rev-vdW-DF2 gives HCHO(ads) → CH<sub>2</sub>(ads) + O(ads) on Rh(111) at a Cl precoverage of 6.0 nm⁻² (1.01 nm² of surface per periodic cell) a length of the breaking C-O bond in the transition state of 2.15 Å, a ν‡ (magnitude of the imaginary frequency, fixed slab) of 381 cm⁻¹, a total net Bader charge of the adsorbed species in the TS geometry of -0.62 e and a ΔE<sub>ZPE</sub>‡ for the forward reaction of -0.07 eV.